NbTiO$_{4}$ in Cmmm was studied in r2SCAN+U, where its (ρλ)_max (worst transport axis) equals 38.4 ×10⁻¹⁶ Ω m² and its current spin polarization equals 92 %.

Zn$_{3}$Au$_{2}$CuHfSc$_{2}$ in Amm2 was studied in r²SCAN, where its (ρλ)_max (worst transport axis) equals 38.6 ×10⁻¹⁶ Ω m².

Within r²SCAN, Fe$_{2}$GeSi in P4/mmm is found to have a (ρλ)_max (worst transport axis) of 28.4 ×10⁻¹⁶ Ω m².

Within r²SCAN, PdNiLa$_{2}$N in P4/mmm is found to have a (ρλ)_max (worst transport axis) of 17.9 ×10⁻¹⁶ Ω m² and a current spin polarization of 25 %.

AlRuLa$_{2}$ in P6$_{3}$cm was studied in r²SCAN, where its (ρλ)_max (worst transport axis) equals 31.4 ×10⁻¹⁶ Ω m².

Ru$_{2}$SbTe$_{3}$ in Pm was studied in r²SCAN, where its (ρλ)_max (worst transport axis) equals 79.6 ×10⁻¹⁶ Ω m².

Within r²SCAN, Hf3Ni2Rh in Cmmm is found to have a (ρλ)_max (worst transport axis) of 20.4 ×10⁻¹⁶ Ω m².

Within r²SCAN, SnAlPt$_{2}$Sr in P2$_{1}$/m is found to have a (ρλ)_max (worst transport axis) of 20.7 ×10⁻¹⁶ Ω m².

Within r²SCAN, Pt$_{2}$PdSc$_{5}$ in Pbam is found to have a (ρλ)_max (worst transport axis) of 27.3 ×10⁻¹⁶ Ω m².

Within r²SCAN, Co$_{7}$La$_{3}$C$_{2}$ in R$\bar{3}$m is found to have a (ρλ)_max (worst transport axis) of 106 ×10⁻¹⁶ Ω m².

NiCoGe in Pnma was studied in r²SCAN, where its (ρλ)_max (worst transport axis) equals 59.4 ×10⁻¹⁶ Ω m².

Within r²SCAN, V$_{2}$CrLi$_{3}$Se$_{6}$ in C2/m is found to have a (ρλ)_max (worst transport axis) of 279 ×10⁻¹⁶ Ω m² and a current spin polarization of 100 %.

Within r²SCAN, PbMgEu in Pnma is found to have a (ρλ)_max (worst transport axis) of 99.6 ×10⁻¹⁶ Ω m² and a current spin polarization of 70 %.

Au$_{3}$Pd$_{8}$ in C2/m was studied in r²SCAN, where its (ρλ)_max (worst transport axis) equals 12.1 ×10⁻¹⁶ Ω m² and its current spin polarization equals 33 %.

AuAg$_{3}$ in Pmmm was studied in r²SCAN, where its (ρλ)_max (worst transport axis) equals 10.7 ×10⁻¹⁶ Ω m².

Within r²SCAN, RhNi$_{3}$Mg$_{2}$ in R$\bar{3}$m is found to have a (ρλ)_max (worst transport axis) of 10.6 ×10⁻¹⁶ Ω m² and a current spin polarization of 7 %.